{"formula": "AgC2N3", "sg": "Pnma", "case": "Mo at the Ag position, 1 out of 8", "xc": "SCAN+rVV10", "remark": "doubtful: differences from other cells or methods may come from unequal k-meshes, smearings or other settings", "largest spin moment on one atom [μB]": 3.386}
{"formula": "tetragonal SrTiO3", "sg": "I4/mcm", "case": "N substituting for O (6-fold site), 16.7% N", "xc": "r2SCAN", "remark": "doubtful", "largest spin moment on one atom [μB]": 0.560}
{"formula": "Ba2LaRhO6", "sg": "Fm-3m", "case": "(110) surface, 6.0 Å film", "xc": "r2SCAN", "largest spin moment on one atom [μB]": 0.888}
{"formula": "FeIn2S4", "sg": "I-42m", "xc": "r2SCAN", "largest spin moment on one atom [μB]": 3.382}
{"formula": "fluorite NpO2", "xc": "LDA+U", "largest spin moment on one atom [μB]": 2.679}
{"formula": "Ba2OsHO6", "sg": "Cm", "xc": "WC", "remark": "not the ground state", "largest spin moment on one atom [μB]": 0.539}
{"formula": "PdNiF6(10-10) surface", "sg": "R-3", "case": "d_slab = 7.1 Å", "xc": "r2SCAN", "largest spin moment on one atom [μB]": 1.738}
{"formula": "Y2NiF8(1 1 0) surface", "sg": "C2/m", "case": "d_slab = 11.0 Å", "xc": "HSE06", "largest spin moment on one atom [μB]": 1.791}
{"formula": "VRu4Ge3(1 0 0) surface", "sg": "I4/mmm", "case": "d_slab = 10.6 Å", "xc": "PBEsol", "largest spin moment on one atom [μB]": 0.137}
{"formula": "AgMnZrS4", "sg": "Imma", "xc": "HSE06", "remark": "not the ground state", "largest spin moment on one atom [μB]": 4.167}
{"formula": "Pd9Ni2Te", "sg": "P4/mmm", "case": "neutral antisite Te on the Pd sublattice (site 4 of 4), periodic cell with 24 atoms", "xc": "HSE12", "largest spin moment on one atom [μB]": 1.664}
{"formula": "Al8P7As", "sg": "Amm2", "case": "neutral P vacancy (site 2 of 5), 32-atom cell", "xc": "LDA", "largest spin moment on one atom [μB]": 0.054}
{"formula": "EuTaO4", "sg": "C2/c", "xc": "HISS", "largest spin moment on one atom [μB]": 5.950}
{"formula": "Ti5V3O16", "sg": "P1", "xc": "HSE12s", "largest spin moment on one atom [μB]": 0.842}
{"formula": "CaIr2O6", "sg": "P-31m", "case": "(10-11) surface, 9.9 Å film", "xc": "r2SCAN+D3(BJ)-ATM", "remark": "doubtful", "largest spin moment on one atom [μB]": 0.864}
{"formula": "CaCr2O6", "sg": "C2/m", "xc": "r2SCAN", "largest spin moment on one atom [μB]": 1.081}